Computed values

## hafnium platinum germanide HfPtGe (P31m)
DFT-r2SCAN results
remark: doubtful: the cell's symmetry or starting geometry may have kept it from a lower structure
D(E) averaged from about 0.4 eV below to about 0.4 eV above EF: 0.362 states/eV per atom

## Ta-V-W compound Ta₂VW₃ (P4/mmm)
DFT-PBEsol results
enthalpy of formation: -0.07 eV per atom

## ordered Sc₄SnSe₀.₅S₂.₅ (Immm)
PET-MAD-S 1.6 (machine-learned potential) results
G_VRH: 45.47 GPa
E_Hill: 114.4 GPa
highest Gamma-point phonon wavenumber of the calculated cell: 301.9 cm-1
mixing energy relative to Sc₄SnSe₃ and Sc₄SnS₃ in the Cmmm structure: 15.20 meV/atom
Poisson's ratio (Voigt–Reuss–Hill average): 0.258
longitudinal acoustic velocity (polycrystalline average): 5.670 km/s

## FePt3 (P4/mmm), Mg substituting for Pt (site 2 of 2), 1 in 24
DFT-r2SCAN results
ΔE_sub: -1.01 eV